First-principles data

| formula | case | functional | remark | log10 of the reactive uptake coefficient at 300 °C, excluding site blocking by the layer |
|---|---|---|---|---|
| HCOOH* → COOH* + H* on Mo(321) precovered with 2.7 CH₂CHCH₂/nm² | A = 1.11 nm² | harmonic transition-state theory on optB88-vdW//rev-vdW-DF2 | the same calculation in rev-vdW-DF2 missed its lab check on clean surfaces' barriers; the barrier may be too high, as the path starts above the reactants' lowest state; any barrier to entering the layer is left out | 0.0 |
| H₂O(ads) → OH(ads) + H(ads) on Ru(10-15) with 2.2 nm⁻² of preadsorbed trimethylenemethane | 1.35 nm² cell, tmm: trimethylenemethane | harmonic transition-state theory on RPBE//rev-vdW-DF2 | the layer has a lower arrangement that the search missed; counts from the reactant's rearranged layer; the search may have missed a lower arrangement of the layer; any barrier to entering the layer is left out | -7.2 |
| the reaction HCOOH* → HCOO* + H* on Ir(211) precovered with 9.1 CO per nm² | 1.09 nm² cell | harmonic transition-state theory on r2SCAN+rVV10//rev-vdW-DF2 | the same calculation in rev-vdW-DF2 missed its lab check on clean surfaces' barriers; any barrier to entering the layer is left out | -0.2 |